| formula | symmetry | case | theory | remark | minimum eigenvalue of ΔP$_{ij}$ = P$_{ij}$(saddle) − ⟨P$_{ij}$(ground state)⟩, averaged over orientations, P being the elastic dipole tensor (positive for expansion) [eV] | second-largest eigenvalue of the migration dipole tensor P$_{sad}$ − ⟨P$_{gs}$⟩, ground state averaged over its orientations, positive sign for dilation [eV] | largest principal value of the saddle-point elastic dipole tensor relative to the orientationally averaged ground-state dipole tensor (positive for lattice expansion) [eV] |
|---|---|---|---|---|---|---|---|
| wurtzite AlN | P63mc | Fe migration by the vacancy mechanism, path: the lowest for long-range travel within one plane, on Al's site, paired with a vacancy of Al, charge -3 | DFT (r2SCAN) | a rival form or path lies close; the supercell may bias an open shell's anisotropy; not checked against measurements | -15.2 | -1.6 | 3.9 |